Computed values

At the level of a mean-field microkinetic model on optB88-vdW//rev-vdW-DF2 (worse than guessing on published processes), thermal atomic layer deposition of Mo on Mo(111) from MoO₂I₂ and N₂H₄, with MoO₂I₂ dosed first (doses: 10 Pa for 2 s then 100 Pa for 10 s, with 5 s purges) (remark: this model missed its lab check; a real surface may go on oxidising; saturation is unsure, as dense layers rebuild the surface; no growth of Mo, with solid MoN favoured; that may be false, as this functional puts deposition too far uphill) shows a net Mo gain per ALD cycle at a substrate temperature of 100 °C of 0.00 atoms/nm².
According to LC-ωPBE-D3(BJ)/SMD//B3LYP-D4 with no outer waters and a literature proton hydration energy, the acid dissociation [RhCl(H₂O)₅]²⁺ ⇌ [RhCl(OH)(H₂O)₄]⁺ + H⁺ in water (remark: the same calculation in ωB97M-V/SMD missed its lab check; the method's mean absolute error on like measurements is 4.1 log units) has a −log₁₀ Ka (T = 25 °C) of 0.5.